vdW-DF2 gives hcp Al (space group P63/mmc) a mean density of states in a window of roughly ±0.2 eV centred on E<sub>F</sub> of 0.425 states/eV per atom and an average electron speed at the Fermi level of 15.37 10⁵ m/s.
OFR2 gives Co<sub>3</sub>CuAl<sub>2</sub> (space group P4mm, tetragonal) ((001) biaxial strain, ε<sub>∥</sub> = +3%, ε<sub>⊥</sub> = 0) a mean density of states in a window of roughly ±0.2 eV centred on E<sub>F</sub> of 0.699 states/eV per atom, a near-E<sub>F</sub> spin polarization of -37.21 %, a highest spin moment of any atom of 1.566 μB, a strain energy per atom of 19.57 meV/atom and an average in-plane stress (tensile positive) of 9.558 GPa.
HSE gives HfZrCo4 (space group F-43m) a mean density of states in a window of roughly ±0.2 eV centred on E<sub>F</sub> of 0.760 states/eV per atom.
BLYP gives AgZrZnSn (space group Pmmm) (on the lattice of MgZrZnSn) a mean density of states in a window of roughly ±0.2 eV centred on E<sub>F</sub> of 0.380 states/eV per atom and an average electron speed at the Fermi level of 5.947 10⁵ m/s.
vdW-DF-cx predicts that TaNbCo<sub>6</sub> (space group Fm-3m, cubic) ((110) plane strained biaxially by +1%) has a mean density of states in a window of roughly ±0.2 eV centred on E<sub>F</sub> of 0.999 states/eV per atom, a strain energy per atom of 3.588 meV/atom and an average in-plane stress (tensile positive) of 5.187 GPa.
rVV10 predicts that Sn<sub>2</sub>Te<sub>3</sub> (space group R-3m, rhombohedral) has a mean density of states in a window of roughly ±0.2 eV centred on E<sub>F</sub> of 0.608 states/eV per atom.
DFT-LDA predicts that MnCo<sub>5</sub>Sb (space group P4/mmm, tetragonal) (remark: doubtful: the cells may be in different spin or electronic states, so their differences needn't come from the stated change) has a mean density of states in a window of roughly ±0.2 eV centred on E<sub>F</sub> of 1.279 states/eV per atom, a near-E<sub>F</sub> spin polarization of 14.52 % and a highest spin moment of any atom of 0.749 μB.
HSE gives AuCd-type MoPt (under uniaxial strain of -0.5% in the [001] direction) a mean density of states in a window of roughly ±0.2 eV centred on E<sub>F</sub> of 0.407 states/eV per atom, an average electron speed at the Fermi level of 5.676 10⁵ m/s, a strain energy per atom of 0.547 meV/atom and a σ<sub>uniaxial</sub> (tensile > 0) of -2.332 GPa.
rVV10 gives FeS (space group P4/nmm, tetragonal) (under uniaxial strain of +2% in the [100] direction) a mean density of states in a window of roughly ±0.2 eV centred on E<sub>F</sub> of 0.544 states/eV per atom, an average electron speed at the Fermi level of 2.981 10⁵ m/s, a strain energy per atom of 1.799 meV/atom and a σ<sub>uniaxial</sub> (tensile > 0) of 1.873 GPa.
r²SCAN predicts that Pd<sub>3</sub>Cu (space group Pmmm, orthorhombic) has a mean density of states in a window of roughly ±0.2 eV centred on E<sub>F</sub> of 1.411 states/eV per atom, an average electron speed at the Fermi level of 2.361 10⁵ m/s, a Drude ħω_p (rms average over x, y and z) of 5.168 eV and an orientationally averaged ρλ figure of merit of 7.040 10⁻¹⁶ Ω m².
GGA-PBEsol predicts that HfTiCSb (space group P-6m2, hexagonal) (lattice fixed to that of HfZrCSb) has a mean density of states in a window of roughly ±0.2 eV centred on E<sub>F</sub> of 0.628 states/eV per atom.
revTPSS predicts that Ca<sub>2</sub>Pd<sub>3</sub>Ga (space group R-3m, rhombohedral) has a mean density of states in a window of roughly ±0.2 eV centred on E<sub>F</sub> of 0.406 states/eV per atom.
HISS gives Pt5Ni (space group P4/mmm) a mean density of states in a window of roughly ±0.2 eV centred on E<sub>F</sub> of 0.446 states/eV per atom, a near-E<sub>F</sub> spin polarization of -46.68 % and a highest spin moment of any atom of 1.425 μB.
OFR2 predicts that GaBiS<sub>2</sub> (space group P2/c, monoclinic) has a mean density of states in a window of roughly ±0.2 eV centred on E<sub>F</sub> of 0.116 states/eV per atom.
vdW-DF3-opt2 gives B20 ReSi a mean density of states in a window of roughly ±0.2 eV centred on E<sub>F</sub> of 0.653 states/eV per atom.
r²SCAN+SOC gives LaIrP (space group I41md) a mean density of states in a window of roughly ±0.2 eV centred on E<sub>F</sub> of 0.592 states/eV per atom.